First-principles data

ZrAuCu4 intermetallic (F-43m), -0.8% biaxial strain in the (111) plane
functional: EAM (force field)
strain-induced change in total energy: 1.327 meV atom⁻¹
average in-plane normal stress (+ tensile, − compressive): -1.955 GPa